Q: What does PBE give for the (11-20) surface of ZrNbSi2 in R-3m (3.7 Å film)?
A: The density of electronic states g(E) within roughly 0.2 eV on either side of the Fermi level is 0.566 states/eV per atom.

Task: estimate the vdW-DF-C09 result for an atomically thin sheet of MnGaAlSe4 in R3m, rhombohedral (2-layer-thick film).
Answer: density of electronic states g(E) within roughly 0.2 eV on either side of the Fermi level 0.252 states/eV per atom, spin polarization near the Fermi level 21.51 % and highest spin moment of any atom 4.269 Bohr magnetons

Task: estimate the PBE+D3(BJ) result for an atomically thin sheet of TaMoSe4 in Pmmn, orthorhombic (3-layer-thick film).
Answer: density of electronic states g(E) within roughly 0.2 eV on either side of the Fermi level 0.577 states/eV per atom

Task: estimate the optB88-vdW result for an atomically thin sheet of alpha-TiCl3 (1L).
Answer: density of electronic states g(E) within roughly 0.2 eV on either side of the Fermi level 0.729 states/eV per atom, spin polarization near the Fermi level 99.99 % and highest spin moment of any atom 0.926 Bohr magnetons